PBEsol predicts that monoclinic Ru₂Co₃ intermetallic [No. 12] has a net spin moment of 0.86 μB/atom.
r2SCAN gives L10 manganese aluminum a net spin moment of 1.33 μB/atom.
HSE06 gives rhombohedral cadmium iron silicide (Cd₂Fe₃Si) [No. 166] (+0.8% biaxial strain in the (0001) plane) a net spin moment of 1.42 μB/atom.
LDA+SOC gives MnCoTe [F-43m] a net spin moment of 1.33 μB/atom.